orthorhombic Y2CaSe4 (110) surface (Imma), 14.5-Å-thick slab
functional: r²SCAN+rVV10
surface energy: 0.6 J/m²

hexagonal InTi4SiC2 (P-6m2), B at the C position (B_C), 1 out of 8
functional: DFT-r2SCAN
density of states within about 0.4 eV of the Fermi energy: 0.370 states/eV per atom